Within r2SCAN, SrCaHf2O6 (space group P42/nmc, tetragonal) is found to have a mean atomic volume of 13 Å³/atom.

a HgZnTe2(101) slab (space group I-42d, tetragonal) was studied in r2SCAN, where its surface energy per unit area equals 0.3 J m⁻².

Al35BN36 (space group P3m1, trigonal) was studied in r2SCAN, where its formation energy from the elements equals -1.6 eV per atom.

Within r²SCAN+rVV10, Sc7PbB12Bi (space group Pmm2, orthorhombic) is found to have an elongation of the equilibrium crystal shape of 1, a particle flatness (Wulff model) of 5.6, a proportion of the equilibrium particle surface occupied by the dominant facet type of 75 %, an area-weighted mean surface energy from the Wulff construction of 0.89 J m⁻², a nanoparticle formation energy (size 5 nm) of -0.662 eV per atom and a sphericity (Wulff construction) of 0.58.

Within r²SCAN+rVV10, chalcopyrite GaAlAs2 is found to have a magnetic moment of 0.0 μB/atom.

Within r2SCAN, Ba2PtAu2 (space group C2/m, monoclinic) is found to have a formation energy from the elements of -0.8 eV per atom.

TlCa5Ge9O24 (space group P1, triclinic) was studied in HSE06, where its magnetic moment equals 0.0 μB/atom.

Within r2SCAN, Pd10InGaAs2 (space group P4/mmm, tetragonal) is found to have a mean atomic volume of 16 Å³/atom.

Within r2SCAN, Y7H2O7F5 (space group P-1, triclinic) is found to have a mean atomic volume of 13 Å³/atom.

V4Au2C3 (space group P-3m1, trigonal) was studied in r2SCAN, where its magnetic moment equals 0.0 μB/atom.

LuCdAsSe (space group P3m1) was studied in r²SCAN+rVV10, where its mean atomic volume equals 25 Å³/atom.

a TbCo2P(211) slab (space group Pnma, orthorhombic) (without spin polarization) was studied in r2SCAN, where its E_vac − E_F equals 3.7 eV.